Computed values

1. Mg6Rh5Sn (space group Immm, orthorhombic): r²SCAN volume 15.6 Å³ per atom
2. Sr2CuGa7 (space group P-4m2): r²SCAN states at the Fermi level per eV per atom of its element (Sr 4d) 0.25, states at the Fermi level per eV per atom of its element (Cu 3d) 0.11, states at the Fermi level per eV per atom of its element (Ga 4s) 0.034, states at the Fermi level per eV per atom of its element (Ga 4p) 0.24
3. CsRbPbCl4 (space group I4mm, tetragonal): r²SCAN r2SCAN gap without the coupling 2.97 eV
4. Ru2Zn2Ge (space group P4/mbm, tetragonal): r²SCAN mean Bader charge (Ru) -0.46 e, mean Bader charge (Zn) 0.35 e, mean Bader charge (Ge) 0.23 e
5. Cu2PdGeS4 (space group I-42m): r²SCAN interband ε2 (0.5 eV) 41, interband ε2 (0.75 eV) 19, interband ε2 (1 eV) 12, interband ε2 (1.25 eV) 6.0, interband ε2 (1.5 eV) 6.1, interband ε2 (2 eV) 2.8
6. Mg2ZnTeO6 (space group R3, rhombohedral): r²SCAN distance to the next valence band 0.10 eV
7. Ca2RhVO6 (space group P2_1/c, monoclinic): r²SCAN nearest neighbours (V–O) 1.87 Å, nearest neighbours (Rh–O) 2.01 Å, nearest neighbours (Ca–O) 2.31 Å
8. LaCo2Si (space group P6_3/mmc, hexagonal): r²SCAN states at the Fermi level 0.80 per eV per atom
9. C6H4AgN3O3 (space group P2_1/c, monoclinic): r²SCAN + SOC valence spin splitting 0.00 meV, valence spin splitting coefficient α 0.00 eV Å, conduction spin splitting 0.00 meV, conduction spin splitting coefficient α 0.00 eV Å
10. Cs2NpBr2Cl4 (space group I4/mmm, tetragonal): r²SCAN+U volume 35.8 Å³ per atom
11. BaNiSn2Ge (space group I4mm): r²SCAN electrons per atom (filled shells, Ba 5p) 5.9, band centre from the Fermi level (filled shells, Ba 5p) -13.60 eV, electrons per atom (filled shells, Ni 3d) 9.0, band centre from the Fermi level (filled shells, Ni 3d) -1.90 eV, electrons per atom (filled shells, Sn 5s) 1.6, band centre from the Fermi level (filled shells, Sn 5s) -7.18 eV
12. Tl2MnCr2Se6 (space group C2/m, monoclinic): r²SCAN magnetisation 0.39 T, spin polarisation at Fermi level 76 %
13. CaAlSn2 (space group I4/mmm, tetragonal): r²SCAN quadrupole coupling size (Al) 1.52 MHz, highest NQR line (Al) 0.457 MHz
14. C6H6KNaO7 (space group P-1): r²SCAN+rVV10 elastic constant (C44) 17.6 GPa, elastic constant (C55) 20.9 GPa, elastic constant (C66) 24.0 GPa, elastic constant (C14) 12.1 GPa, elastic constant (C15) 9.1 GPa, elastic constant (C16) 14.8 GPa
15. CsBrF4 (space group Immm, orthorhombic): r²SCAN bulk over shear modulus 3.98, longitudinal sound speed 2.52 km/s, transverse sound speed 1.09 km/s, mean sound speed 1.23 km/s, Debye temperature 136 K, minimum lattice thermal conductivity 0.36 W/(m K)
16. La4B2N5 (space group C2/m): r²SCAN (remark: metallic, and in good metals electrons carry most of the heat) bulk over shear modulus 1.87, longitudinal sound speed 6.01 km/s, transverse sound speed 3.36 km/s, mean sound speed 3.74 km/s, Debye temperature 452 K, minimum lattice thermal conductivity 1.2 W/(m K)